At the r²SCAN+rVV10 level, a Pca2_1 Hf0.5Zr0.5O2 (001) slab in vacuum (6 cation layers) (polar c axis, alternating Hf and Zr planes, 1×2 supercell, 1 OH⁻ adsorbed on the positive surface and 1 H⁺ on the negative surface per 53 Å² cell) (remark: not checked against measurements) shows an interplanar spacing of cation planes 1 and 2, indexed from the surface the polarization points toward of 2.481 Å, an interplanar spacing of cation planes 2 and 3, indexed from the surface the polarization points toward of 2.566 Å, an interplanar spacing of cation planes 3 and 4, indexed from the surface the polarization points toward of 2.543 Å, an interplanar spacing of cation planes 4 and 5, indexed from the surface the polarization points toward of 2.581 Å and an interplanar spacing of cation planes 5 and 6, indexed from the surface the polarization points toward of 2.533 Å.
At the r²SCAN+rVV10 level, a free-standing (001) film of 2 cation layers cut from polar orthorhombic (Pca21) HfO2 (polar axis c, in-plane lattice relaxed, with areas as cut, bare, faces named by its polarization as cut) (remark: not checked against measurements; the film left that phase as it relaxed, and what it became depends on the search) shows an interplanar spacing of cation planes 1 and 2, indexed from the surface the polarization points toward of 2.388 Å.
At the r²SCAN+rVV10 level, a Pca2_1 ZrO2 (001) slab in vacuum (12 cation layers) (polar c axis, 27 Å² surface cell with 2 H2O adsorbed per face and 1 H⁺ moved from the P+ face to the P− face) (remark: not checked against measurements) shows an interplanar spacing of cation planes 1 and 2, indexed from the surface the polarization points toward of 2.537 Å, an interplanar spacing of cation planes 2 and 3, indexed from the surface the polarization points toward of 2.529 Å, an interplanar spacing of cation planes 3 and 4, indexed from the surface the polarization points toward of 2.539 Å, an interplanar spacing of cation planes 4 and 5, indexed from the surface the polarization points toward of 2.538 Å, an interplanar spacing of cation planes 5 and 6, indexed from the surface the polarization points toward of 2.539 Å and an interplanar spacing of cation planes 6 and 7, indexed from the surface the polarization points toward of 2.540 Å.